DFT-PBEsol run on Al7As4Sb3 (R3), +2.4% uniaxial strain along [0001], other dimensions held finished: mean electron effective mass = 0.32 m_e
DFT (LDA) run on C3I3N3 (R-3c), at 4.5 GPa finished: mean electron effective mass = 0.58 m_e
r²SCAN+D3(BJ) run on Hf2SnS5Se (P3m1) finished: mean electron effective mass = 0.52 m_e
DFT-r2SCAN run on CaSiN2 (P4/nmm) finished: mean electron effective mass = 0.46 m_e
r²SCAN+D3(BJ) run on C18H4F4N4S4 (P-1), at 2 GPa (remark: doubtful) finished: mean electron effective mass = 0.80 m_e
r²SCAN+rVV10 run on Si6H12N3OP (R3m) finished: mean electron effective mass = 0.71 m_e
DFT-PBEsol run on Hf3TeSeS4, ultrathin sheet (remark: doubtful) finished: mean electron effective mass = 0.36 m_e
DFT-HSE06 run on K3GaP2 (C2/c) finished: mean electron effective mass = 0.34 m_e
DFT-PBEsol run on Zn2OCl2 (Fddd), +1.5% uniaxial strain along [001] finished: mean electron effective mass = 0.29 m_e
DFT-PBEsol run on CaGaAsO (P63mc), +2.25% shear strain between [0001] and [1-100] (remark: doubtful) finished: mean electron effective mass = 0.13 m_e
DFT-HSE06 run on Sr2PI (R-3m), on the lattice of Sr2AsI finished: mean electron effective mass = 0.46 m_e
DFT-PBEsol run on Fr2KScCl6 (Fm-3m) (remark: doubtful) finished: mean electron effective mass = 2.29 m_e
DFT-PBEsol run on KNaTl2Cl8 (I-4), -1% uniaxial strain along [100] finished: mean electron effective mass = 0.52 m_e
DFT-PBEsol run on Li4Sn2S5O (Cm) finished: mean electron effective mass = 0.30 m_e
DFT (LDA) run on HgGa2Te2Se2 (P1) finished: mean electron effective mass = 0.08 m_e
DFT-PBEsol run on Cd4Pb3S6Se (R3m) finished: mean electron effective mass = 0.70 m_e
DFT-HSE06 run on CaSnI4 (C2/m) finished: mean electron effective mass = 0.40 m_e
DFT-HSE06 run on GaSe2 (P1), +1.6% uniaxial strain along [100] finished: mean electron effective mass = 0.25 m_e
r²SCAN+D3(BJ) run on oxammite (C2H10N2O5), at 4 GPa finished: mean electron effective mass = 1.60 m_e
WC run on MgCd3Hf4N8 (C2) finished: mean electron effective mass = 0.52 m_e
GLLB-SC run on Zn2SSe (R3m), at 3 GPa finished: mean electron effective mass = 0.17 m_e
r²SCAN+D4 run on C26H8Br2F14N2O4 (P-1) (remark: doubtful) finished: mean electron effective mass = 3.77 m_e
DFT-r2SCAN run on Sc2VAsO8 (I-4), +2% uniaxial strain along [001], other dimensions held finished: mean electron effective mass = 3.47 m_e
DFT-HSE06 run on C2H7NS (Cc) finished: mean electron effective mass = 1.16 m_e